First-principles data

1. isolated Mg adatom on α-cristobalite SiO2 (101) at 4.9 F per nm², before reaction with the surface: r2SCAN+rVV10 (remark: this method missed its lab check) −E_ads, relative to the free atom (positive for stable adsorption) 0.13 eV
2. substrate-free Hf0.5Zr0.5O2 film with a thickness of 8 cation layers, cut parallel to the (011) plane of the polar Pca21 crystal, polar axis c, Hf and Zr in alternate planes, with 1 × (O added as a peroxide) on each face per 37 Å² cell, faces named by its polarization as cut: PBEsol on r2SCAN+rVV10 geometries (remark: not checked against measurements) energy of the parent bulk crystal relative to the bulk monoclinic (P21/c) phase 55.2 meV per cation
3. anatase titania, vanadium atom occupying a Ti lattice site, charge +2, spin 1/2, about C1 symmetry, nucleus: V with 6 O at 1.69 to 2.09 Å, part of the defect, 2.09 Å from the atom with the most spin: DFT-HSE06 (remark: a lower, rearranged state exists) net unpaired spin inside the atomic Voronoi polyhedron -0.031 electrons, N_s↑ − N_s↓ in the atom's PAW sphere -0.001 electrons, spin-up minus spin-down p occupation in the atom's PAW sphere -0.004 electrons, integrated d spin density inside the atomic PAW sphere -0.029 electrons
4. otherwise H-passivated 4H-SiC (11-20) surface, reaction SiCl3CH3(g) → SiCl2CH3* + Cl* (dissociative adsorption; SiCl2CH3 goes to the C atom and Cl to the Si atom) at two bonded surface atoms (bare Si and bare C), cell area 1.07 nm²: r2SCAN+rVV10 (remark: so low a frequency is only rough) lower bound on the magnitude of the TS imaginary frequency 94 cm-1
5. fluorine substituting for oxygen in amorphous indium gallium zinc oxide (In:Ga:Zn = 10:1:1), parent site O, CN = 4: Ga (1.86 Å), In (2.18, 2.24, 2.28 Å): DD-PBE0 (remark: a learned potential made the glass; not checked against measurements; one site in one model; includes a lasting rearrangement of the glass) Fermi level, counted upwards from the conduction band minimum, at which the ion takes two electrons and parts into a neutral O vacancy and a distant ion (charge +1) 0.41 eV
6. silicon, Pt-Li pair (Pt_Si–Li_i), total magnetic moment 0 μB for q = +1 and 1 μB for q = 0: HISS (remark: the spin is unsure; such values missed their lab check) vertical optical emission energy, conduction band to defect, charge +1 before capture 0.69 eV, vertical excitation energy from the defect level to the CBM, initial charge state 0 0.92 eV, classical (Franck-Condon) emission energy for radiative hole capture at charge 0 0.50 eV, vertical photoionisation energy for hole release from charge state +1 0.73 eV
7. clean Cu(111) surface, C atom (bonded to 3 H and Si; one of 3 alike) of intact adsorbed SiMe3(NH2), θ = 1.14 nm⁻²: RPBE ΔSCF on r2SCAN+rVV10 geometries (remark: not checked against measurements; the hole is probably overscreened in this small cell) core-level C 1s binding-energy shift (relative to C bonded to 3 H and Si in gaseous SiMe3(NH2), after adding the adsorbate-free surface's work function) -0.71 eV
8. AlMo3 in Pm-3n, Au atom occupying a Mo lattice site (Au_Mo): PBEsol on r2SCAN geometries (remark: not checked against measurements) defect formation energy of dissolved Au, chemical potentials fixed by bulk Au and bulk Mo 1.72 eV
9. bare Co(0001) surface, ordered monolayer of the alcohol C12H26O (R-OH → RO* + ½ H2, R = dodecyl), 4.76 molecules/nm², 1 per cell: BEEF-vdW on rev-vdW-DF2 geometries (remark: this kind of calculation missed its lab check; such changes were mostly too negative) ΔWF upon coating -1.95 eV
10. rock salt AlN with Be on 25% of the cation sites and Si on 25% of the cation sites, stress-free, one quasi-random Al24Be12Si12N48 cell: DFT-PBEsol (remark: not checked against measurements) a-axis lattice constant 3.960 Å
11. gaseous Zn(NMe2), name: (dimethylamido)zinc: B2GP-PLYP-D3(BJ)//ωB97X-D3(BJ) (remark: not checked against measurements; the ion is at best metastable) AIE 7.25 eV
12. substrate-free Hf0.5Zr0.5O2 film with a thickness of 6 cation layers, cut parallel to the (001) plane of the polar Pca21 crystal, polar c axis, alternate Hf and Zr layers, 1 × 2 in-plane cell, OH⁻/H⁺ passivation (2 of each, OH⁻ on the positive face, H⁺ on the negative face), 1 Mg-for-Hf substitution and 1 O vacancy per 53 Å² cell, dopants in the outermost cation plane at the negative face: r2SCAN on r2SCAN+rVV10 geometries (remark: not checked against measurements; includes a lasting rearrangement of the host) solution energy of Mg taking up rock-salt MgO and giving off monoclinic HfO2 -0.183 eV per Mg